Simulation summary

We ran GGA-PBEsol on the zirconium iridium tin silicide Zr₂Ir₄SnSi (space group C2/m, #12) (2 + 2 superlattice) and found that its calculated band-gap energy is 0.0 eV.

We ran r²SCAN on ordered HgSe₀.₅S₀.₅ (space group P-4m2, #115) (2 + 2 superlattice) and found that its calculated band-gap energy is 0.0 eV.